harmonic transition-state theory on optB88-vdW//rev-vdW-DF2 predicts that the dissociation of adsorbed CH3CH2I into adsorbed CH2CH2I and H on CH2CHCH2-precovered Ru(0001) (2.9 CH2CHCH2 per nm²) (in-plane cell area 1.02 nm²) (remark: the same calculation in rev-vdW-DF2 missed its lab check on clean surfaces' barriers; an adsorbed state may be short-lived) has a log10 of the backward rate constant in s⁻¹ (300 °C, per site at unit coverages) of 9.6.